Calculated properties

formula & symmetry & system & theory & remark & work function [eV] \\
\hline
CaPtP(11-20) & P-6m2 & 10.0 Å slab & HISS & doubtful & 4.3 \\
ScTe4 & P4/mcc & (101) surface, 9.7 Å film & GGA-PBEsol & - & 5.1 \\
Cu3Si2 & R-3m & (0001) surface, 9.8 Å film & r²SCAN & - & 5.1 \\
Ru2Co3 & - & (100) film, about 11 Å thick ({211} on the underlying cubic axes), with Cu for the outermost Ru & HISS & doubtful & 4.4 \\
Ti$_2$Au(001) & I4/mmm & 5.6 Å slab & HSE03 & - & 4.0 \\
Y$_2$IrNi(110) & Fm-3m & 11.9 Å slab & BLYP & - & 2.4 \\
orthorhombic CoSe$_2$(010) & Pnnm & 17.2 Å slab & r²SCAN & - & 5.3 \\
VMo$_2$(010) & Cmcm & 13.0 Å slab & r2SCAN+SOC & - & 4.6 \\
Ti2InN & P63/mmc & (11-20) surface, 6.1 Å film & r²SCAN & - & 3.5 \\
YSc$_2$Cu & - & (110) film, thickness ≈ 8 Å, indices referred to the ordered cell & optB88-vdW & - & 2.6 \\
FePt2Ni & I-4m2 & (100) surface, 9.3 Å film & LDA & - & 5.4 \\
Zr$_4$NiP(101) & P4/mcc & 6.1 Å slab & GGA-PBEsol & - & 3.5 \\
Au2Sb & P63/mmc & (0001) surface, 17.1 Å film & r²SCAN & - & 4.7 \\
ordered PdIn$_{0.75}$Al$_{0.25}$(110) & P4/mmm & 4.4 Å slab & HSE06 & - & 4.5 \\
Fe$_2$Pd$_8$Ag & - & (100) film, roughly 13 angstroms thick, using the ordered phase's crystallographic axes, outermost iron atoms replaced by ruthenium & HSE06 & - & 4.4 \\
Sr$_2$PdGa$_{10}$(101) & I4/mmm & 4.3 Å slab & SG4 & - & 3.8 \\
ZrSn$_2$Se$_6$ & - & Se-site Sb in a sheet, substituted fraction x = 1/24 & HSE06 & doubtful & 5.4 \\
Ti$_2$Ni & - & (101) film, parent-cubic {310} orientation, thickness of about 14 Å, with replacement of the outermost titanium by zirconium & r²SCAN & - & 3.1 \\
Ta$_4$In(001) & I4/m & 3.5 Å slab & HSE06 & - & 3.4 \\
Sc4Ru2PdGa & R-3m & (11-20) surface, 6.8 Å film & GGA-PBEsol & - & 3.9 \\
IrAu$_8$(110) & I4/mmm & 12.2 Å slab & BEEF-vdW & - & 5.3 \\
Ti$_3$Sb(311) & Pm-3m & 12.4 Å slab & SG4 & - & 3.7 \\
MoNb$_3$CN$_2$ (1 0 0) & Immm & thickness t = 8.7 Å & HISS & - & 3.2 \\
BaGa$_2$Al$_4$ & - & (110) film, roughly 9 angstroms thick, using the ordered phase's crystallographic axes, outermost gallium atoms replaced by indium & MS-B86bl & - & 3.8 \\
B19 MoPt(110) & - & 7.0 Å slab & HSEsol & - & 4.7 \\
Zr$_2$NiGe$_2$(001) & C2/m & 8.5 Å slab & SG4 & - & 3.6 \\
ScNiSi$_3$(100) & Cmmm & 5.7 Å slab & HSE06 & - & 4.7 \\
Hf$_5$Zr$_2$N$_2$(010) & C2/m & 4.4 Å slab & r²SCAN & - & 3.4 \\
Sr$_2$TaO$_4$(100) & I4/mmm & 10.0 Å slab & N12 & - & 2.4 \\
Ti$_3$Ga(100) & Pmmn & 9.2 Å slab & WC & - & 4.3 \\
IrCo(11-20) & P-6m2 & 6.6 Å slab & r2SCAN+rVV10 & - & 4.7 \\
Pt4Au & - & (101) film, about 10 Å thick ({531} on the underlying cubic axes), with Cu for the outermost Pt & r²SCAN & - & 4.9 \\